Computed values

In-Ga-Zn oxide (amorphous, 3:2:1 metal atomic ratio), In atom (bonded to 5 O; 3.50 Å from the defect) at an O vacancy (charge 0; the missing O was bonded to 3 In; nearest metals In at 1.9 Å, In at 1.9 Å, In at 2.5 Å, In at 3.0 Å and Ga at 3.4 Å) by r²SCAN (remark: not checked against measurements; a learned potential made the glass; with the core hole its sign may differ) -> initial-state ΔBE(In 1s) vs. the In mean in the defect-free film -0.03 eV, In 1s binding energy shift without final-state effects, relative to the same atom in the absence of the defect 0.02 eV
amorphous In-Ga-Zn oxide (In:Ga:Zn = 2:3:1), In atom (bonded to 5 O; 3.84 Å from the defect) at interstitial H (charge -1; as H on metal; nearest metals Ga at 1.5 Å, Ga at 2.4 Å, Ga at 2.8 Å, Ga at 3.1 Å and Ga at 3.3 Å) by r²SCAN (remark: not checked against measurements; a learned potential made the glass; usually not the lowest form at this charge; includes a lasting rearrangement of the glass; without the cell's charged background, about 0.2 eV higher per unit of positive charge; with the core hole its sign may differ) -> initial-state ΔBE(In 1s) vs. the In mean in the defect-free film 0.36 eV, In 1s binding energy shift without final-state effects, relative to the same atom in the absence of the defect 0.08 eV
amorphous oxide of In and Zn in the atomic ratio 5:1, In atom (bonded to 5 O and 1 H; to 5 O without the defect; 2.02 Å from the defect) at an O vacancy holding one H (charge -1; as H on metal; the missing O was bonded to 3 In; nearest metals In at 1.7 Å, In at 2.0 Å, In at 2.3 Å, In at 2.9 Å and Zn at 3.4 Å) by r²SCAN (remark: not checked against measurements; a learned potential made the glass; the structure isn't a minimum in HSE06; it may ionize in a larger cell; metals trap two of the electrons, and in HSE06 such forms are almost never as stable as charge +1; without the cell's charged background, about 0.2 eV higher per unit of positive charge; with the core hole its sign may differ) -> initial-state ΔBE(In 1s) vs. the In mean in the defect-free film 0.49 eV, In 1s binding energy shift without final-state effects, relative to the same atom in the absence of the defect 0.11 eV
In-Ga-Zn oxide (amorphous, 3:1:1 metal atomic ratio), In atom (bonded to 5 O; 3.67 Å from the defect) at an O vacancy with one H 2.8 Å away (charge -1; as H on metal; the missing O was bonded to 3 In; the metals nearest to the vacant site are In at 1.6 Å, In at 1.8 Å, In at 2.3 Å, In at 3.2 Å and Ga at 3.6 Å) by r²SCAN (remark: not checked against measurements; a learned potential made the glass; it may ionize in a larger cell; metals trap two of the electrons, and in HSE06 such forms are almost never as stable as charge +1; without the cell's charged background, about 0.2 eV higher per unit of positive charge; with the core hole its sign may differ) -> initial-state ΔBE(In 1s) vs. the In mean in the defect-free film 0.11 eV, In 1s binding energy shift without final-state effects, relative to the same atom in the absence of the defect -0.07 eV
In-Ga-Zn oxide (amorphous, 10:1:1 metal atomic ratio), In atom (bonded to 6 O; 2.06 Å from the defect) at an O vacancy (charge +2; the missing O was bonded to 4 In; nearest metals In at 2.1 Å, In at 2.2 Å, In at 2.5 Å, In at 2.7 Å and In at 3.0 Å) by r²SCAN (remark: not checked against measurements; a learned potential made the glass; includes a lasting rearrangement of the glass; without the cell's charged background, about 0.2 eV higher per unit of positive charge; with the core hole its sign may differ) -> initial-state ΔBE(In 1s) vs. the In mean in the defect-free film 0.30 eV, In 1s binding energy shift without final-state effects, relative to the same atom in the absence of the defect 0.11 eV
amorphous In-Ga oxide (In:Ga = 2:1), In atom (bonded to 6 O; 2.75 Å from the defect) at interstitial H (charge +1; as a hydroxyl; nearest metals In at 2.5 Å, In at 2.7 Å, Ga at 2.7 Å, In at 2.7 Å and In at 2.9 Å) by r²SCAN (remark: not checked against measurements; a learned potential made the glass; without the cell's charged background, about 0.2 eV higher per unit of positive charge; with the core hole its sign may differ) -> initial-state ΔBE(In 1s) vs. the In mean in the defect-free film 0.37 eV, In 1s binding energy shift without final-state effects, relative to the same atom in the absence of the defect 0.36 eV
amorphous In2O3, In atom (bonded to 5 O; 2.66 Å from the defect) at interstitial H (charge +1; as a hydroxyl; nearest metals In at 2.5 Å, In at 2.6 Å, In at 2.7 Å, In at 2.8 Å and In at 2.9 Å) by r²SCAN (remark: not checked against measurements; a learned potential made the glass; without the cell's charged background, about 0.2 eV higher per unit of positive charge; with the core hole its sign may differ) -> initial-state ΔBE(In 1s) vs. the In mean in the defect-free film 0.38 eV, In 1s binding energy shift without final-state effects, relative to the same atom in the absence of the defect 0.20 eV
In-Ga-Zn oxide (amorphous, 1:4:1 metal atomic ratio), In atom (bonded to 6 O; 3.27 Å from the defect) at an O vacancy holding two H (charge +2; as one H on metal and a hydroxyl; the missing O was bonded to 1 In, 1 Ga and 2 Zn; nearest metals Zn at 1.9 Å, Zn at 2.0 Å, Ga at 2.2 Å, In at 2.4 Å and Ga at 3.5 Å) by r²SCAN (remark: not checked against measurements; a learned potential made the glass; the structure isn't a minimum in HSE06; without the cell's charged background, about 0.2 eV higher per unit of positive charge; with the core hole its sign may differ) -> initial-state ΔBE(In 1s) vs. the In mean in the defect-free film 0.38 eV, In 1s binding energy shift without final-state effects, relative to the same atom in the absence of the defect 0.08 eV
amorphous In-Zn oxide (In:Zn = 2:1), In atom (with a share of the trapped electrons; neighbours O at 2.16, 2.16, 2.29 and 2.34 Å; nearest metal In at 3.08 Å; 2.77 Å from the defect) at interstitial H (charge -1; as a hydroxyl; nearest metals Zn at 2.3 Å, In at 2.5 Å, In at 2.7 Å, In at 2.8 Å and In at 2.9 Å) by r²SCAN (remark: not checked against measurements; a learned potential made the glass; it may ionize in a larger cell; metals trap two of the electrons, and in HSE06 such forms are almost never as stable as charge +1; without the cell's charged background, about 0.2 eV higher per unit of positive charge; with the core hole its sign may differ) -> initial-state ΔBE(In 1s) vs. the In mean in the defect-free film 0.50 eV, In 1s binding energy shift without final-state effects, relative to the same atom in the absence of the defect 0.41 eV
In-Ga-Zn oxide (amorphous, 2:1:3 metal atomic ratio), In atom (bonded to 5 O; to 6 O without the defect; 2.60 Å from the defect) at an O vacancy holding one H (charge -1; as H on metal; the missing O was bonded to 3 In; nearest metals In at 2.1 Å, In at 2.6 Å, In at 2.6 Å, Ga at 2.6 Å and Ga at 3.1 Å) by r²SCAN (remark: not checked against measurements; a learned potential made the glass; the structure isn't a minimum in HSE06; it may ionize in a larger cell; metals trap two of the electrons, and in HSE06 such forms are almost never as stable as charge +1; without the cell's charged background, about 0.2 eV higher per unit of positive charge; with the core hole its sign may differ) -> initial-state ΔBE(In 1s) vs. the In mean in the defect-free film -0.01 eV, In 1s binding energy shift without final-state effects, relative to the same atom in the absence of the defect 0.14 eV
amorphous oxide of In and Ga in the atomic ratio 3:1, In atom (bonded to 5 O; 2.76 Å from the defect) at an O vacancy (charge 0; the missing O was bonded to 3 In and 1 Ga; nearest metals In at 1.5 Å, In at 2.4 Å, Ga at 2.5 Å, In at 2.6 Å and In at 2.8 Å) by r²SCAN (remark: not checked against measurements; a learned potential made the glass; it may ionize in a larger cell; includes a lasting rearrangement of the glass; with the core hole its sign may differ) -> initial-state ΔBE(In 1s) vs. the In mean in the defect-free film 0.28 eV, In 1s binding energy shift without final-state effects, relative to the same atom in the absence of the defect -0.04 eV
amorphous In-Ga-Zn oxide (In:Ga:Zn = 1:3:2), In atom (neighbours O at 2.07, 2.22, 2.24, 2.25, 2.26 and 2.32 Å; nearest metal Ga at 3.10 Å), defect-free, quenched sample 8 by r²SCAN (remark: not checked against measurements; a learned potential made the glass) -> initial-state ΔBE(In 1s) vs. the In mean in the defect-free film 0.24 eV
amorphous In-Ga-Zn oxide (In:Ga:Zn = 4:1:1), In atom (with a share of the trapped electrons; neighbours O at 2.08, 2.15 and 2.16 Å; nearest metal Zn at 2.74 Å; 1.78 Å from the defect) at an O vacancy with one H 4.2 Å away (charge -1; as H on metal; the missing O was bonded to 1 In and 2 Ga; the metals nearest to the vacant site are Zn at 1.7 Å, In at 1.8 Å, In at 2.3 Å, In at 2.4 Å and Ga at 3.5 Å) by r²SCAN (remark: not checked against measurements; a learned potential made the glass; metals trap two of the electrons, and in HSE06 such forms are almost never as stable as charge +1; without the cell's charged background, about 0.2 eV higher per unit of positive charge; with the core hole its sign may differ) -> initial-state ΔBE(In 1s) vs. the In mean in the defect-free film 0.66 eV, In 1s binding energy shift without final-state effects, relative to the same atom in the absence of the defect 0.27 eV
In-Ga-Zn oxide (amorphous, 5:1:6 metal atomic ratio), In atom (neighbours O at 2.18, 2.23, 2.24, 2.25 and 2.30 Å; H at 1.77 Å; nearest metal Zn at 2.96 Å; 1.77 Å from the defect) at interstitial H (charge -1; as H on metal; nearest metals In at 1.8 Å, In at 1.9 Å, In at 2.8 Å, Ga at 3.1 Å and In at 3.5 Å) by r²SCAN (remark: not checked against measurements; a learned potential made the glass; usually not the lowest form at this charge; includes a lasting rearrangement of the glass; without the cell's charged background, about 0.2 eV higher per unit of positive charge; with the core hole its sign may differ) -> initial-state ΔBE(In 1s) vs. the In mean in the defect-free film -0.08 eV, In 1s binding energy shift without final-state effects, relative to the same atom in the absence of the defect -0.11 eV
amorphous In-Zn oxide (In:Zn = 1:3), In atom (neighbours O at 2.08, 2.13, 2.18 and 2.29 Å; H at 1.81 Å; nearest metal In at 3.09 Å; 1.81 Å from the defect) at an O vacancy holding one H (charge +1; as H on metal; the missing O was bonded to 3 In and 1 Zn; nearest metals In at 2.0 Å, In at 2.3 Å, Zn at 2.6 Å, In at 2.7 Å and In at 3.6 Å) by r²SCAN (remark: not checked against measurements; a learned potential made the glass; without the cell's charged background, about 0.2 eV higher per unit of positive charge; with the core hole its sign may differ) -> initial-state ΔBE(In 1s) vs. the In mean in the defect-free film 0.37 eV, In 1s binding energy shift without final-state effects, relative to the same atom in the absence of the defect 0.39 eV
amorphous oxide of In and Ga in the atomic ratio 1:1, In atom (bonded to 5 O; 3.69 Å from the defect) at interstitial H (charge -1; as H on metal; nearest metals Ga at 1.8 Å, In at 1.9 Å, In at 3.0 Å, In at 3.6 Å and In at 3.7 Å) by r²SCAN (remark: not checked against measurements; a learned potential made the glass; usually not the lowest form at this charge; includes a lasting rearrangement of the glass; without the cell's charged background, about 0.2 eV higher per unit of positive charge; with the core hole its sign may differ) -> initial-state ΔBE(In 1s) vs. the In mean in the defect-free film 0.06 eV, In 1s binding energy shift without final-state effects, relative to the same atom in the absence of the defect -0.02 eV